PdPtSe2 (space group P4_2/mmc); r2SCAN; bulk modulus: 103 GPa